Calculated properties

monoclinic Ge₂SSe₃ [C2] by DFT (PBEsol) -> electron band mass 0.55 m_0
AgLiAl2Se4 [I-4] by DFT (PBEsol) -> electron band mass 0.18 m_0
tetragonal AgK₅O₂S [P4/mmm] by SCAN+rVV10 -> electron band mass 1.09 m_0
Y2BiSbTe6 [Pm] by DFT (PBEsol) (remark: doubtful) -> electron band mass 1.03 m_0
orthorhombic Al₃As₂Sb [Pmn2₁] by r2SCAN meta-GGA -> electron band mass 0.33 m_0
rhombohedral AlInO₃ [R3̄] by r2SCAN meta-GGA -> electron band mass 0.30 m_0
NaCa2BiO [P4/mmm] by SOGGA -> electron band mass 0.11 m_0
trigonal Sr₃OS₂ [P3̄m1] by DFT-LDA -> electron band mass 0.44 m_0
cubic NbAlO₄ [F4̄3m] by DFT (PBEsol) -> electron band mass 2.30 m_0
tetragonal Li₂KBP₂ [I4/mmm] by DFT (PBEsol) (remark: doubtful) -> electron band mass 0.51 m_0
monoclinic SnAlNaTe₂Se₂ [C2] by AM05 -> electron band mass 0.60 m_0
triclinic AlGaHgTeS₂Se [P1] by PBEsol+D3(BJ) -> electron band mass 0.17 m_0